DFT-PBE gives WZrTi₂Si₄ (No. 6) a mean distance d_avg of the 7 nearest atoms from the W site of 2.670 Å. DFT-PBE predicts that tungsten dioxide (No. 14) has a mean distance d_avg of the 7 nearest atoms from the W site of 2.091 Å.